Computed values

formula  case  method  remark  electron affinity [eV]
SnBiSbTe4  2D sheet  PBE  -  4.40
InTe  2D sheet  PBEsol  -  3.97
GaSe  2D sheet  SCAN  -  3.60
PbSnBr4  2D sheet  PBE  -  4.32
WTeSe  2D sheet, lattice fixed to that of WTeS  PBE  -  3.42
HfSe3  sheet, on the lattice of HfTe3  PBE  -  4.51
ZrMo2O8  2D sheet  RPBE  -  5.50
WMoS4  2D sheet  LDA  -  4.40
HfSeTe  2D sheet  HSE06  doubtful  4.65
SrBrI  2D sheet  PBEsol  doubtful  2.29
Ge2SSe  sheet  PBE  -  3.15
Sb2Te3  2D sheet  PBEsol  -  4.26
In4Te2SeS  2D sheet  HSE06@PBE  doubtful  4.12
MoTe4Br  sheet, -1% uniaxial strain in its plane, at right angles to a shortest lattice vector  r2SCAN  -  4.04
CdBr2  sheet, on the lattice of HgBr2  HSE06@PBE  -  3.77
Ge2SeTe  2D sheet, +2% in-plane uniaxial strain perpendicular to the shortest lattice vector, other dimensions fixed  LDA  -  3.82